monoclinic Ag2SnSb (space group C2/m, monoclinic) was studied in r²SCAN, where its Ag 4d PDOS per atom integrated over occupied states equals 9.8, its DOS-weighted average of E − EF over occupied Ag 4d states equals -5.07 eV, its Sn 5s PDOS per atom integrated over occupied states equals 1.7, its DOS-weighted average of E − EF over occupied Sn 5s states equals -6.87 eV, its Sn 5p PDOS per atom integrated over occupied states equals 2.6 and its DOS-weighted average of E − EF over occupied Sn 5p states equals -3.37 eV.
monoclinic NiAgSb6 (space group C2/m, monoclinic) was studied in r2SCAN+rVV10, where its Sb 5p PDOS per atom integrated over occupied states equals 3.3 and its DOS-weighted average of E − EF over occupied Sb 5p states equals -3.33 eV.